## orthorhombic MnYB₂ [No. 62]
DFT (r2SCAN) results
ρ: 5.51 g/cm³
energy relative to competing phases: 46 meV atom⁻¹
energy of cohesion: 5.40 eV/atom
DOS at the Fermi level: 0.08 per eV per atom

## Sc2Mn3Co [Cmcm], (010) surface
DFT (r2SCAN) results
E_surf: 1.7 J/m²